Compound, Method, Threshold displacement energy [eV]
GaP with one Cd atom knocked off its site, PBEsol Born-Oppenheimer dynamics, 7.09